With PBEsol, we obtain for the (010) surface of TaAsP in C2/m (5.0 Å film) a surface energy per unit area of 2.08 J m⁻².
With PET-OMat-S (machine-learned potential), we obtain for orthorhombic TiMoSi4(110) surface in F222, No. 22 (8.2 Å film) a surface energy per unit area of 2.32 J m⁻².
With MACE-MPA-0 (machine-learned potential), we obtain for orthorhombic LiNb2O5(010) surface in Pmmn, No. 59 (18.2 Å film) a surface energy per unit area of 0.63 J m⁻².
With MACE-MPA-0 (machine-learned potential), we obtain for the (11-20) surface of RhCo in R-3m (7.8 Å film) a surface energy per unit area of 2.27 J m⁻².
Calculations on monoclinic In3AlP4(010) surface in Cm, No. 8 (8.3 Å film) with r2SCAN+rVV10 (remark: doubtful: it includes the strain energy of another functional's geometry) yield a surface energy per unit area of 0.88 J m⁻².
Calculations on the (001) face of sanmartinite (zinc tungsten oxide) (5.0 Å film) with PBEsol (remark: doubtful: it includes the strain energy of another functional's geometry) yield a surface energy per unit area of 0.80 J m⁻².
With PET-OMat-S (machine-learned potential), we obtain for monoclinic HfNiGeSi(010) surface in P2_1/m, No. 11 (7.3 Å film) a surface energy per unit area of 1.50 J m⁻².
Calculations on the (001) face of titanium(III) nitride (TiN) (6.3 Å film) with PBE (remark: doubtful: it includes the strain energy of another functional's geometry) yield a surface energy per unit area of 1.14 J m⁻².